DFT results

* La3TiAl2O9 in Cmmm, under biaxial strain of -0.8% in the (001) plane: WC magnetization M 0.1 Bohr magnetons per atom
* Fe6GaSn in P4/mmm, +0.75% shear strain between [100] and [001]: PBEsol magnetization M 1.7 Bohr magnetons per atom
* Cs2In2Mn2O7 in P-31m: PBE+U magnetization M 0.6 Bohr magnetons per atom
* Fe2OF3 in Cmcm: SCAN (remark: not the ground state) magnetization M 1.5 Bohr magnetons per atom
* NbTiCo4 in F-43m: PBEsol magnetization M 0.1 Bohr magnetons per atom
* YbReMnSb2 in P3m1, at 4 GPa: MS2 (remark: 4f moments left out) magnetization M 0.5 Bohr magnetons per atom
* MgCu3O4 in P-43m, under an applied pressure of 8 GPa: vdW-DF-cx magnetization M 0.0 Bohr magnetons per atom
* TiCrWN3 in P3m1, under an applied pressure of 6 GPa: PBEsol magnetization M 0.3 Bohr magnetons per atom
* SnZn3Fe8O16 in P-4m2: r2SCAN magnetization M 0.0 Bohr magnetons per atom
* MnRuO3 in R3c, biaxially strained by +2% in the (0001) plane, cell otherwise fixed: PBE magnetization M 0.6 Bohr magnetons per atom
* Sr2TiMoO6 in I4/m: HSE06 magnetization M 0.2 Bohr magnetons per atom
* MnCoPtNi5 in Pmmm, -1.5% biaxial strain in the (001) plane, other dimensions held: PBE magnetization M 1.0 Bohr magnetons per atom
* MnNiCl4 in Cmmm, sheared by +1.5% between the [001] and [010] axes: PBEsol+U magnetization M 0.5 Bohr magnetons per atom
* Co2Te3 in R-3: WC magnetization M 0.1 Bohr magnetons per atom
* CsCrP2Se7 in C2, +0.5% uniaxial strain along [100]: PBEsol magnetization M 0.3 Bohr magnetons per atom
* CrTaSe4, two-dimensional structure, uniaxial strain of +1.6% parallel to the shortest primitive vector: optB88-vdW magnetization M 0.4 Bohr magnetons per atom
* Nd2ZnVO6 in P4/mmm: HSE06 magnetization M 0.7 Bohr magnetons per atom
* Cr2As in P4/nmm, under biaxial strain of +2% in the (001) plane: PBEsol (remark: doubtful) magnetization M 0.0 Bohr magnetons per atom
* TiVS4 in P-3m1: SCAN magnetization M 0.2 Bohr magnetons per atom
* MoV3O8 in C2/m, under biaxial strain of +1.5% in the (001) plane: r2SCAN magnetization M 0.4 Bohr magnetons per atom
* BaCr2Bi2O in P4/mmm: PBEsol magnetization M 0.9 Bohr magnetons per atom
* NaTiSi2O6 in C2/c, +1.5% uniaxial strain along [100]: SCAN magnetization M 0.1 Bohr magnetons per atom
* Co2PtNi2 in R3m, biaxially strained by +2.4% in the (0001) plane, cell otherwise fixed: PBEsol magnetization M 1.0 Bohr magnetons per atom
* Ru2CoNi in Pmm2: PBEsol magnetization M 0.4 Bohr magnetons per atom